{"compound": "Ga vacancy near the interface of Al2O3 on GaN(0001)", "system": "6.1 Å into the GaN from interface 1, the Ga face, (0001), of GaN against Al2O3, at a site bonded to 4 N", "method": "HISS", "remark": "one site in one model; a metastable level in HSE06; the defect moves or rebonds away from this site; not converged with the cell's size; the same calculation in HSE06 missed its lab check", "+3/0 trap level above the GaN valence band edge [eV]": 1.28}
{"compound": "N vacancy close to the SiO2/GaN interface for the two polar orientations of GaN", "system": "1.3 Å into the GaN from interface 1, the Ga face, (0001), of GaN against SiO2", "method": "HISS", "remark": "one site in one model; one charge is only metastable; the same calculation in HSE06 missed its lab check", "-2/-3 trap level above the GaN valence band edge [eV]": 4.60}